First-principles data

[r2SCAN meta-GGA] amorphous InGaZnO4 (cooled at 270 K/ps), O atom (bonded to 3 In and 1 Zn; to 3 In and 2 Zn without the defect; 3.17 Å from the defect) at interstitial H (charge -1; as a hydroxyl; nearest metals Zn at 2.2 Å, Zn at 2.3 Å, In at 2.5 Å, In at 2.6 Å and In at 2.7 Å) (remark: such values missed their lab check; a learned potential made the glass; metals trap two of the electrons, and in HSE06 such forms are almost never as stable as charge +1; includes a lasting rearrangement of the glass): ¹⁷O quadrupolar coupling constant C_Q = 1.90 MHz, quadrupolar asymmetry parameter ηQ = 0.52